First-principles data

At the hybrid DFT (HSE06) level, a substitutional gold dopant paired with interstitial vanadium in Si-I (charge +1, spin 1/2, about C2v symmetry, nucleus: Si with 4 Si at 2.34 to 2.36 Å, 4.81 Å from the atom with the most spin, mean of 2 alike) (remark: the ground state is unsure; may be spin-contaminated; the isotropic part lacks core polarization) shows a principal ²⁹Si hyperfine value (smallest in size) of -22.8 MHz, a principal ²⁹Si hyperfine value (middle in size) of -22.9 MHz and a principal ²⁹Si hyperfine value (largest in size) of -29.1 MHz. At the hybrid DFT (HSE06) level, the S_C-Ti_Si complex in 4H-SiC (space group P63mc, No. 186) (4H polytype, charge 0, spin 1, on the quasi-cubic site of C and the quasi-cubic site of Si, about C3v symmetry, nucleus: Si with 4 C at 1.83 to 1.94 Å, 2.71 Å from the atom with the most spin, mean of 3 alike) (remark: the isotropic part lacks core polarization) shows a principal ²⁹Si hyperfine value (smallest in size) of -10.4 MHz, a principal ²⁹Si hyperfine value (middle in size) of -10.5 MHz and a principal ²⁹Si hyperfine value (largest in size) of -11.8 MHz. At the hybrid DFT (HSE06) level, the point defect Hg_Si in beta-Si3N4 (charge -1, spin 1/2, about Cs symmetry, nucleus: Si with 4 N at 1.68 to 1.74 Å, 1.68 Å from the atom with the most spin) (remark: the isotropic part lacks core polarization) shows a principal ²⁹Si hyperfine value (smallest in size) of 14.8 MHz, a principal ²⁹Si hyperfine value (middle in size) of 19.8 MHz and a principal ²⁹Si hyperfine value (largest in size) of 20.0 MHz.